{"formula": "SrCaCrNbO6", "sg": "Pc", "xc": "DFT-PBEsol", "ΔEf [eV per atom]": -2.82}
{"formula": "Sn2GeSi", "sg": "I-42d", "case": "P_i", "xc": "the study of a defect (r2SCAN, against HSE06's band edges)", "defect formation energy (DFE) with EF at the center of the band gap, under defect-favoring growth conditions [eV]": 2.89, "interstitial formation energy at mid-gap (elemental reference) [eV]": 2.53}
{"formula": "(102)-oriented NaCN2H surface", "sg": "Pbcm", "xc": "DFT (r2SCAN)", "ionisation energy [eV]": 4.90}
{"formula": "Gd2Ni2O5", "sg": "P4/mmm", "case": "(102) surface", "xc": "r2SCAN+U", "γ_surf [J/m²]": 0.54}
{"formula": "(100)-oriented low-temperature argyrodite Ag9GaSe6 surface", "xc": "r2SCAN+rVV10", "remark": "perhaps lowered by a distortion", "γ_surf [J/m²]": 0.55}
{"formula": "MgCdTe2", "sg": "P-4m2", "xc": "DFT (r2SCAN)", "theoretical density [g/cm3]": 4.72, "formation energy with respect to competing phases [meV atom⁻¹]": 3, "cohesive energy per atom [eV per atom]": 2.64}
{"formula": "(0001)-oriented SrHg2 surface", "sg": "P6/mmm", "xc": "r2SCAN+rVV10", "γ_surf [J/m²]": 0.75}
{"formula": "(011)-oriented Ag8Hg3Sn4NbSe16 surface", "sg": "P1", "xc": "r2SCAN+rVV10", "γ_surf [J/m²]": 0.29}
{"formula": "CuCdGaS3", "sg": "C2221", "xc": "DFT (r2SCAN)", "theoretical density [g/cm3]": 4.58, "formation energy with respect to competing phases [meV atom⁻¹]": 23, "cohesive energy per atom [eV per atom]": 3.49}
{"formula": "MoPt5", "sg": "Cmmm", "xc": "DFT (r2SCAN)", "V/N [A^3/atom]": 15.3}
{"formula": "CaCdSe2", "sg": "P-4m2", "xc": "r2SCAN+rVV10", "ΔEf [eV per atom]": -1.33}
{"formula": "(20-1)-oriented Zr2NiGe2 surface", "sg": "C2/m", "case": "NM calculation", "xc": "DFT (LDA)", "γ_surf [J/m²]": 1.83}